## La3Au2As4, (010)-cut slab, approximately 8 Å thick, indexed in the ordered unit cell, with Bi on the outermost As sites
HSE06 hybrid DFT results
computed band gap Eg: 0.00 eV

## Y2GeSb, (001)-cut slab, approximately 8 Å thick, indexed in the ordered unit cell, with Sc on the outermost Y sites
GGA-PBEsol results
electronic density of states near the Fermi level (within about 0.2 eV): 0.536 states/eV per atom

## ZrCo2Zn (P4/mmm), neutral Zr antisite on the Zn site, 32-atom supercell, referenced to the pure elements
HSE06 hybrid DFT results
remark: doubtful: it includes the strain energy of another functional's geometry
defect formation energy: 0.02 eV

## Mg2CrMn3S8 (R-3m), neutral Cr-on-Mg antisite, 28-atom cell
r2SCAN meta-GGA results
electronic density of states near the Fermi level (within about 0.4 eV): 0.353 states/eV per atom
spin polarisation in the vicinity of the Fermi level: 76.82 %
total spin magnetic moment of the cell: 33.96 μ_B
highest spin magnetic moment among all atomic sites: 3.812 μ_B